DFT results

| crystal | symmetry | system | functional | result |
|---|---|---|---|---|
| RuPtW | P4/nmm | on the lattice of WPtCu | r²SCAN | density of states within about 0.2 eV of the Fermi energy 0.745 states/eV per atom; polarization-averaged intraband plasma energy 5.297 eV; intraband plasma frequency ω_p (E ∥ ab) 6.205 eV; (ρλ)_avg over directions 8.655 10⁻¹⁶ Ω m²; in-plane ρ_0 × λ (⊥ c) 6.393 10⁻¹⁶ Ω m²; product of resistivity and electron mean free path along the c direction 29.58 10⁻¹⁶ Ω m² |
| TaCo3Zn2 | P4/mmm | - | GGA-PBEsol | ΔE_f -0.14 eV/atom |